Calculated properties

vacuum-separated HfO2 (110) slab containing 6 cation planes and constructed from the tetragonal structure (space group P42/nmc), reference cell for hkl: 3.6 × 3.6 × 5.2 Å, adsorbate loading per face: 2 H2O per 26 Å² / PBEsol on r²SCAN+rVV10 geometries (remark: not checked against measurements; it may have no barrier to the lower form; only metastable) / energy relative to the bulk monoclinic (P21/c) phase and free H2O at 0 K 45.9 meV per cation
vacuum-separated ZrO2 (112) slab containing 8 cation planes and constructed from the tetragonal structure (space group P42/nmc), reference cell for hkl: 3.6 × 3.6 × 5.2 Å, adsorbate loading per face: 3 H2O per 37 Å² / r²SCAN on r²SCAN+rVV10 geometries (remark: not checked against measurements; it may have no barrier to the lower form; only metastable) / energy relative to the bulk monoclinic (P21/c) phase and free H2O at 0 K 4.1 meV per cation
freestanding Hf0.5Zr0.5O2 membrane with (110) faces and 8 cation layers, derived from the monoclinic P21/c polymorph, Hf planes alternating with Zr planes, H2O coverage: 3 per 38 Å² cell on each face / PBEsol on r²SCAN+rVV10 geometries (remark: not checked against measurements) / energy relative to the bulk monoclinic (P21/c) phase and free H2O at 0 K -107.5 meV per cation / energy of the crystal that it was cut from relative to the bulk monoclinic (P21/c) phase 0.1 meV per cation